DFT results

Formula & Space group & Case & Theory & Remark & Result \\
\hline
cubic SrHfO3 & Pm-3m & +0.8% uniaxial strain along [110] & GGA-PBE & - & lowest Γ-point phonon frequency excluding acoustic modes (imaginary reported as negative) -36.82 cm⁻¹; mean clamped-ion dielectric constant 4.363; mean long-wavelength refractive index 2.089 \\
In2GaSb3 & Cm & - & GGA-PBE & doubtful & VRH shear modulus G 21.02 GPa; modulus of elasticity (Hill average) 53.37 GPa; Hill-averaged Poisson ratio 0.270; Vickers hardness (empirical model) 3.174 GPa; longitudinal acoustic velocity (polycrystalline average) 3.524 km/s; polycrystalline shear wave velocity 1.978 km/s \\